Calculated properties

NiBe$_3$ in P2$_1$/m, monoclinic was studied in isotropic Eliashberg theory in r²SCAN, where its superconducting temperature by isotropic Eliashberg theory in r2SCAN, with any correction for spin-orbit coupling equals 0.4 K.
La$_2$ThSc$_3$Bi$_4$Sb$_2$ in C2/m, monoclinic (spin-orbit: if heavy) was studied in Eliashberg theory (on r²SCAN's linear response, with PBEsol's spin-orbit correction), where its superconducting temperature by isotropic Eliashberg theory in r2SCAN, with any correction for spin-orbit coupling equals 0.0 K, its superconducting temperature by anisotropic Eliashberg theory in r2SCAN, with any correction for spin-orbit coupling equals 0.0 K, its electron-phonon coupling λ in r2SCAN, with any correction for spin-orbit coupling equals 0.15, its logarithmic mean energy of the phonons that couple in r2SCAN, with any correction for spin-orbit coupling equals 12.9 meV, its Sommerfeld coefficient γ in r2SCAN, with any correction for spin-orbit coupling equals 9.32 mJ/(mol K²) and its product of λ and the phonons' mean square energy equals 36 meV².
Y$_3$CO in C2/m, monoclinic (spin-orbit: if heavy) was studied in isotropic Eliashberg theory in r²SCAN, where its superconducting temperature by isotropic Eliashberg theory in r2SCAN, with any correction for spin-orbit coupling equals 0.3 K.
Within Eliashberg theory (on r²SCAN's linear response, with PBEsol's spin-orbit correction), TaV$_7$O in I-4m2, tetragonal (spin-orbit: if heavy) is found to have a superconducting temperature by isotropic Eliashberg theory in r2SCAN, with any correction for spin-orbit coupling of 1.8 K, a superconducting temperature by anisotropic Eliashberg theory in r2SCAN, with any correction for spin-orbit coupling of 1.9 K, an electron-phonon coupling λ in r2SCAN, with any correction for spin-orbit coupling of 0.51, a logarithmic mean energy of the phonons that couple in r2SCAN, with any correction for spin-orbit coupling of 22.6 meV, a Sommerfeld coefficient γ in r2SCAN, with any correction for spin-orbit coupling of 29.41 mJ/(mol K²) and a London penetration depth without defects in r2SCAN, with any correction for spin-orbit coupling of 54 nm.
Within isotropic Eliashberg theory in r²SCAN, Mo$_2$TcC in R-3m, rhombohedral (spin-orbit: if heavy) is found to have a superconducting temperature by isotropic Eliashberg theory in r2SCAN, with any correction for spin-orbit coupling of 15.8 K.
Within Eliashberg theory (on r²SCAN's linear response, with PBEsol's spin-orbit correction), WMoN in P-42$_1$m, tetragonal (spin-orbit: if heavy) is found to have a superconducting temperature by isotropic Eliashberg theory in r2SCAN, with any correction for spin-orbit coupling of 0.5 K, a superconducting temperature by anisotropic Eliashberg theory in r2SCAN, with any correction for spin-orbit coupling of 0.9 K, an electron-phonon coupling λ in r2SCAN, with any correction for spin-orbit coupling of 0.42, a logarithmic mean energy of the phonons that couple in r2SCAN, with any correction for spin-orbit coupling of 23.3 meV, a Sommerfeld coefficient γ in r2SCAN, with any correction for spin-orbit coupling of 3.29 mJ/(mol K²) and a London penetration depth without defects in r2SCAN, with any correction for spin-orbit coupling of 48 nm.
Within isotropic Eliashberg theory in r²SCAN, MgAl in Pmma, orthorhombic (spin-orbit: if heavy) is found to have a superconducting temperature by isotropic Eliashberg theory in r2SCAN, with any correction for spin-orbit coupling of 0.5 K.
Y$_2$NiBe$_2$Si in Pmm2, orthorhombic (spin-orbit: if heavy) was studied in isotropic Eliashberg theory in r²SCAN, where its superconducting temperature by isotropic Eliashberg theory in r2SCAN, with any correction for spin-orbit coupling equals 0.8 K.
Sc3SiTe2 in P-3m1 (spin-orbit: if heavy) was studied in Eliashberg theory (on r²SCAN's linear response, with PBEsol's spin-orbit correction), where its superconducting temperature by isotropic Eliashberg theory in r2SCAN, with any correction for spin-orbit coupling equals 0.0 K, its superconducting temperature by anisotropic Eliashberg theory in r2SCAN, with any correction for spin-orbit coupling equals 0.0 K, its electron-phonon coupling λ in r2SCAN, with any correction for spin-orbit coupling equals 0.26, its logarithmic mean energy of the phonons that couple in r2SCAN, with any correction for spin-orbit coupling equals 16.2 meV, its Sommerfeld coefficient γ in r2SCAN, with any correction for spin-orbit coupling equals 7.07 mJ/(mol K²) and its product of λ and the phonons' mean square energy equals 108 meV².
Within Eliashberg theory (on r²SCAN's linear response, with PBEsol's spin-orbit correction), W$_3$N$_2$ in R-3m, rhombohedral (spin-orbit: if heavy) is found to have a superconducting temperature by isotropic Eliashberg theory in r2SCAN, with any correction for spin-orbit coupling of 8.7 K, a superconducting temperature by anisotropic Eliashberg theory of 9.7 K, an electron-phonon coupling λ of 0.84, a logarithmic mean energy of the phonons that couple in r2SCAN, with any correction for spin-orbit coupling of 19.8 meV, a Sommerfeld coefficient γ in r2SCAN, with any correction for spin-orbit coupling of 9.41 mJ/(mol K²) and a London penetration depth without defects in r2SCAN, with any correction for spin-orbit coupling of 44 nm.
Within Eliashberg theory (on r²SCAN's linear response, with PBEsol's spin-orbit correction), CaYIr3Pt in R3m (spin-orbit: if heavy) is found to have a superconducting temperature by isotropic Eliashberg theory in r2SCAN, with any correction for spin-orbit coupling of 1.1 K, a superconducting temperature by anisotropic Eliashberg theory in r2SCAN, with any correction for spin-orbit coupling of 1.4 K, an electron-phonon coupling λ of 0.52, a logarithmic mean energy of the phonons that couple of 11.9 meV, a Sommerfeld coefficient γ in r2SCAN, with any correction for spin-orbit coupling of 14.08 mJ/(mol K²) and a London penetration depth without defects in r2SCAN, with any correction for spin-orbit coupling of 94 nm.
Within Eliashberg theory (on r²SCAN's linear response, with PBEsol's spin-orbit correction), CsPdTe in Pnma (spin-orbit: if heavy) is found to have a superconducting temperature by isotropic Eliashberg theory in r2SCAN, with any correction for spin-orbit coupling of 0.0 K, a superconducting temperature by anisotropic Eliashberg theory in r2SCAN, with any correction for spin-orbit coupling of 0.0 K, an electron-phonon coupling λ in r2SCAN, with any correction for spin-orbit coupling of 0.26, a logarithmic mean energy of the phonons that couple in r2SCAN, with any correction for spin-orbit coupling of 6.9 meV, a Sommerfeld coefficient γ in r2SCAN, with any correction for spin-orbit coupling of 2.37 mJ/(mol K²) and a product of λ and the phonons' mean square energy in r2SCAN, with any correction for spin-orbit coupling of 30 meV².